Computed values

| Formula | Space group | System | Theory | Remark | Result |
|---|---|---|---|---|---|
| (100)-oriented As1 Fe1 Nb1 surface | Pnma, orthorhombic | outermost layer Nb, subsurface Fe | r²SCAN | - | γ_surf 1.44 J/m2 |
| Cu2 S4 Si1 Zn1 | Pc, monoclinic | Cu diffusion via vacancies, ion charge: 1, path: the easiest that leads in all three directions | r2SCAN on a learned potential's paths | - | energy barrier for 3D migration 1.04 eV |
| (10-11)-oriented Ba4 Cr2 S9 U1 surface | P321, trigonal | outermost layer BaS, subsurface Cr, from the bulk band edges | r2SCAN+rVV10 | - | conduction band minimum below the vacuum level 3.74 eV |
| Al9 Ca2 Ir3 | Cmcm, orthorhombic | neutral Ir monovacancy, site 4a at 0 0 0, Ir-rich | r²SCAN | - | defect formation energy 4.26 eV |
| rhombohedral perovskite LaAlO₃ | - | Sr incorporated on the La sublattice next to an O monovacancy | r²SCAN | - | energy of the lowest-lying structure found with net charge +1 and pair distance 4.56 Å, referenced to the closest pair 0.04 eV; energy of the lowest-lying structure found with net charge +1 and pair distance 4.64 Å, referenced to the closest pair 0.06 eV; energy of the lowest-lying structure found with net charge +1 and pair distance 4.65 Å, referenced to the closest pair 0.05 eV; energy of the lowest-lying structure found with net charge +1 and pair distance 4.74 Å, referenced to the closest pair 0.06 eV |
| Mg6Se5S | C2/m | Li on Mg's site, site 8j at 0.24 0.34 0.75 | r2SCAN with HSE06 band edges | further charges may be stable | unpaired-spin count for q = 0 1; unpaired-spin count for q = -1 0.00 |
| Ni3 S8 Ta2 | Pbam, orthorhombic | antisite Ni on the Ta sublattice | HSE06 | - | (0/-1) CTL above the VBM 0.91 eV; (0/-1) CTL below the CBM 0.18 eV |
| As1 Na3 | P6₃/mmc, hexagonal | Mg incorporated on the Na sublattice, site 2b at 0 0 0.25 | HSE06 | - | (+1/0) CTL above the VBM 0.74 eV; (+1/0) CTL below the CBM 0.00 eV |
| Ruddlesden–Popper Ba₃Zr₂O₇ | - | Zr monovacancy | HSE06 | - | (0/-2) CTL above the VBM 1.48 eV; (0/-2) CTL below the CBM 3.20 eV; (-2/-4) CTL above the VBM 1.66 eV; (-2/-4) CTL below the CBM 3.03 eV |
| (10-11)-oriented Si1 Sr1 Zn1 surface | P6₃/mmc, hexagonal | outermost layer Sr, subsurface Zn | r²SCAN | - | WF 2.48 eV |
| (0001)-oriented Ir1 Mg3 surface | P6₃cm, hexagonal | outermost layer 3 Mg, subsurface Mg | r²SCAN | - | WF 3.29 eV |
| Co1 P1 Ta1 | Pnma, orthorhombic | neutral Co monovacancy, Co-rich | r²SCAN | - | defect formation energy 0.75 eV |
| (001)-oriented O4 Sn1 Sr2 surface | P4₂/ncm, tetragonal | outermost layer 2 O, subsurface 2 Sr, from the bulk band edges | r²SCAN | - | ionization potential (IP) 4.61 eV |
| diamond-cubic Ge | Fd-3m | Bi on Ge's site, in the growth that favours it most | r2SCAN with HSE06 band edges | - | formation energy (charge +1, Fermi level at VBM) 0.97 eV; formation energy (charge 0, Fermi level at VBM) 1.73 eV; formation energy (charge -1, Fermi level at VBM) 2.73 eV |
| Ag1 Al1 Se1 Te1 | I2₁2₁2₁, orthorhombic | Si incorporated on the Al sublattice | DD-RSH-CAM | further charges may be stable | (+1/-1) CTL above the VBM 2.07 eV; (+1/-1) CTL below the CBM 0.44 eV |
| La1 P1 S4 | I4₁/acd, tetragonal | Mg incorporated on the La sublattice, site 8a at 0 0.25 0.38 | r2SCAN+rVV10 with HSE06 band edges | - | (0/-1) CTL above the VBM 1.01 eV; (0/-1) CTL below the CBM 2.53 eV |
| Ga1 S1 | P-6m2, hexagonal | Br incorporated on the S sublattice, site 2i at 2/3 1/3 0.15 | r2SCAN+rVV10 with HSE06 band edges | - | unpaired-spin count for q = +1 0.00; unpaired-spin count for q = 0 1; unpaired-spin count for q = -1 0.00 |
| La₂Hf₂O₇ pyrochlore | - | - | r²SCAN | - | atomic volume 14.2 A^3/atom |
| Ag2 In1 O4 Sc1 | P-3m1, trigonal | antisite In on the Sc sublattice, in equilibrium with the phases into which the crystal would decompose | r2SCAN with HSE06 band edges | - | energy of defect formation with the Fermi level at the gap centre 0.23 eV |
| cuprite (Cu₂O) | - | Zn incorporated on the Cu sublattice next to an interstitial H atom | r²SCAN | - | (+2/+1) CTL above the VBM -0.52 eV; (+1/0) CTL above the VBM 0.02 eV; (0/-1) CTL above the VBM 1.05 eV |
| Sc2GeO5 | C2/c | - | r²SCAN | - | formation energy from the elements -3.12 eV/atom |
| (1110)-oriented Ge5 Se1 Te4 surface | I4/mmm, tetragonal | outermost layer Ge5 Se1 Te4, subsurface Ge5 Se1 Te4 | r2SCAN+rVV10 | - | outward relaxation of surface Te atoms relative to the slab center 0.02 Å; outward relaxation of surface Se atoms relative to the slab center -0.22 Å |
| MgCd3Te4 | Amm2 | self-trapped electron | r2SCAN+rVV10 | no self-trapped carrier was found | self-trapping energy EST 0.00 eV |
| (001)-oriented Ge2 Mg1 O5 surface | P-1, triclinic | outermost layer half a plane of GeO₂, subsurface O, from the bulk band edges | r²SCAN | - | ionization potential (IP) 7.56 eV |
| Ge7 Si25 | P1, triclinic | In incorporated on the Ge sublattice, site 1a at 1.0 0.99 0.25, in the growth that favours it most | r2SCAN with HSE06 band edges | - | formation energy (charge 0, Fermi level at VBM) 1.58 eV; formation energy (charge -1, Fermi level at VBM) 1.61 eV |
| (010)-oriented As3 La1 Si1 surface | Pna2₁, orthorhombic | outermost layer As, subsurface Si₂As | r²SCAN | - | mean tensile surface stress (τ11 + τ22)/2 0.6 N/m |
| C | Fd-3m, cubic | substitutional Be next to substitutional S | r²SCAN | - | (0/-1) CTL above the VBM 4.35 eV |
| BAs | F-43m | Y migration by the vacancy mechanism, zinc-blende, on B's site, paired with a vacancy of B, charge -3 | HSE06 | In r2SCAN the search met a form with two or more host atoms on other elements' sites, 1.8 eV under the path's top | energy barrier for three-dimensional migration 3.52 eV |
| BaSrAuAs | F-43m | (111) surface, ending in half a plane of Au over Sr, from the bulk band edges | r2SCAN+rVV10 | - | ionization potential (IP) 3.41 eV |
| (001)-oriented As4 Pd4 Ti1 Zr2 surface | Pm, monoclinic | outermost layer half a plane of As, subsurface Zr | r²SCAN | - | WF 4.83 eV |
| (0001)-oriented Fe6 P4 Zr1 surface | P-6m2, hexagonal | outermost layer Fe₃P₃, subsurface ZrFe₃P | r²SCAN | - | WF 4.85 eV |
| monoclinic ZrO₂ | - | Cl incorporated on the O sublattice next to Nb incorporated on the Zr sublattice | PBE0 | - | binding energy Eb for Cl(O) (q = +1) + Nb(Zr) (q = +1) ⇌ (Cl(O)–Nb(Zr)) (q = +2) (energy cost of separating the pair) -0.17 eV; binding energy Eb for Cl(O) (q = +1) + Nb(Zr) (q = 0) ⇌ (Cl(O)–Nb(Zr)) (q = +1) (energy cost of separating the pair) 0.23 eV; binding energy Eb for Cl(O) (q = +1) + Nb(Zr) (q = -1) ⇌ (Cl(O)–Nb(Zr)) (q = 0) (energy cost of separating the pair) 0.73 eV; binding energy Eb for Cl(O) (q = 0) + Nb(Zr) (q = -1) ⇌ (Cl(O)–Nb(Zr)) (q = -1) (energy cost of separating the pair) 0.58 eV; binding energy Eb for Cl(O) (q = -1) + Nb(Zr) (q = -1) ⇌ (Cl(O)–Nb(Zr)) (q = -2) (energy cost of separating the pair) 0.62 eV |